Simulation summary

1. (0001) surface of β-Si₃N₄ covered with NH₂ (6.0 nm⁻²) and NH (6.0 nm⁻²), reaction Si-N-H* + Ti(NMe2)4 → Si-N-Ti(NMe2)3* + HNMe2 (next cycle's ligand exchange; following N-H* + SiCl4 → N-SiCl3* + HCl and then N-SiCl3* + NH3 → N-SiCl2(NH2)* + HCl and then N-SiCl2(NH2)* + NH3 → N-SiCl(NH2)2* + HCl and then N-SiCl(NH2)2* + NH3 → N-Si(NH2)3* + HCl; the grafted Si is bonded to one NH of the surface), slab area 1.50 nm² per cell: RPBE//r2SCAN+rVV10 (remark: r2SCAN+rVV10 missed its lab check on barriers; includes a rearrangement after desorption) overall barrier for reaction and desorption, taken as the largest uphill energy difference from any earlier to any later state 1.61 eV
2. H in-diffusion at the N-terminated ε-TaN(101̄1) surface, H coverage 1.2 × 10¹⁴ cm⁻², on-surface → subsurface (to 2.15 Å depth), lowest-energy site for each: BEEF-vdW on rescaled rev-vdW-DF2 geometries (remark: not checked against measurements) energy barrier for the entire pathway, neglecting zero-point vibrational energy 1.41 eV
3. N in-diffusion at the ferromagnetic Co(0001) surface, N coverage 10.5 nm⁻² (5 per cell), least strongly bound atom, lowest-energy adsorption site → lowest-energy subsurface site (depth ≤ 2.15 Å), others stay on the surface: RPBE on rescaled rev-vdW-DF2 geometries (remark: not checked against measurements; a lower route may have been missed) energy barrier for the entire pathway, neglecting zero-point vibrational energy 0.81 eV
4. OH-functionalized amorphous InGaZnO₄ (6.9 groups/nm²), reaction OH* + HCOOH → O2CH* + H2O (surface group's replacement), slab area 1.16 nm² per cell: rev-vdW-DF2//r2SCAN+rVV10 (remark: not checked against measurements; no saddle was found; one patch of a glass that a learned potential made; the barrier from the intact adsorbed state is unknown) overall barrier for reaction and desorption, taken as the largest uphill energy difference from any earlier to any later state 0.64 eV
5. α-cristobalite SiO2(101) with 4.9 single silanols per nm², reaction O-Ga(NMe2)2* + H → O-Ga(NMe2)(NMeCH2)* + H2 (hydrogen abstraction by a radical; following O-H* + Ga(NMe2)3 → O-Ga(NMe2)2* + HNMe2; the grafted Ga is bonded to one O and one OH of the surface), 1.63 nm² cell: HSE06-D3(BJ)//r2SCAN+rVV10 (remark: not checked against measurements; includes a rearrangement after desorption) energetic span of the reaction path, desorption included (largest rise from any state to a later one) 0.10 eV
6. bare GaP(110), etch step *PH2 + *PH → *P + PH3(g) (PH3 forming from PH2 and a neighbouring PH; once the site has reacted with 3 HF), 1.25 nm² cell: r2SCAN+rVV10 (remark: not checked against measurements; a better way to the gas may need less; the initial surface may have a lower form) overall reaction barrier, taken as the greatest climb from any state to a later one on the energy profile including desorption 1.87 eV
7. P diffusion into the Si-terminated ZrSi₂(021) surface, lattice constants c < a < b, 1.6 P atoms/nm², from the most stable on-surface site down to the most stable site within 2.58 Å of the surface: RPBE on rescaled rev-vdW-DF2 geometries (remark: not checked against measurements; the saddle leads to a state with a displaced host atom) energy barrier for the entire pathway, neglecting zero-point vibrational energy 3.97 eV
8. O out-diffusion at the Pd(111) surface, O_sub → O_ads between lowest-energy sites, starting depth ≤ 2.15 Å, weakest-bound of 3 adatoms per cell (5.0 nm⁻²), the rest coadsorbed: RPBE on rescaled rev-vdW-DF2 geometries (remark: not checked against measurements) energy barrier for the entire pathway, neglecting zero-point vibrational energy 0.07 eV